Simulation summary

Crystal & Symmetry & Case & Method & Remark & Result \\
\hline
Ni2Cu4Al & R3m & biaxial ε_∥ = -1.6%, (0001) plane & HSE03 & - & calculated band-gap energy 0.00 eV \\
PbCd3S3Te & R3m & - & PBEsol+D3 & doubtful: it includes the strain energy of another functional's geometry & formation energy per atom -0.50 eV per atom \\
Ca2ReO4 & I4/mmm & in the unit cell of Ca2MnO4 & DFT-r2SCAN & - & mean nearest-neighbour distance 1.979 Å; average of the 6 shortest interatomic distances from the Re site 1.914 Å \\
MnAl3 & P42/mnm & +1.6% equibiaxial strain in (001), other strain components zero & DFT-r2SCAN & - & largest single-site spin moment (m_max) 1.189 Bohr magnetons \\
Ga8P4As3Sb & P3m1 & - & MACE-MPA-0 (machine-learned potential) & - & shear modulus (VRH average) 35.42 GPa; E_Hill 90.94 GPa; elastic stiffness constant C11 113.2 GPa; elastic stiffness constant C12 47.58 GPa; elastic stiffness constant C13 39.59 GPa; elastic stiffness constant C33 153.8 GPa \\
HfPd8 & I4/mmm & +3% uniaxial strain along [001], other dimensions held & WC & - & density of states N(E) averaged over approximately E_F ± 0.2 eV 0.993 states/eV per atom \\
TiSSe & - & 2D sheet, in-plane uniaxial ε = +1%, ⊥ shortest lattice translation & DFT-PBEsol & without LO-TO splitting & highest optical phonon frequency at Γ 368 1/cm \\
Pb2CdSnTe4 & I4/mmm & - & DFT-r2SCAN & - & formation energy per atom -0.40 eV per atom \\
Ge7SSe5Te & R3m & - & DFT-PBEsol & doubtful: it relaxed to a cell whose proportions differ from the given one's by over 8% & calculated band-gap energy 0.29 eV \\
TiVB2 & Pmc21 & at 15 GPa & DFT-PBEsol & - & density of states N(E) averaged over approximately E_F ± 0.2 eV 0.406 states/eV per atom \\
Ti2AuAg & Pmma & - & PET-OMAD-S (machine-learned potential) & - & frequency of the lowest Γ-point optical mode (negative values denote imaginary frequencies) 59.33 1/cm \\
L12 VPd3 & - & biaxial ε_∥ = +0.5%, (001) plane & r2SCAN-L & - & density of states N(E) averaged over approximately E_F ± 0.2 eV 0.976 states/eV per atom; DOS spin polarization near E_F 72.99 %; largest single-site spin moment (m_max) 1.549 Bohr magnetons; E_strain -0.406 meV per atom; average in-plane stress (tensile positive) 0.972 GPa \\